{"formula": "MgHgSn2P4", "sg": "I-4", "xc": "r2SCAN+rVV10", "net magnetic moment μ [μ_B/atom]": 0.0}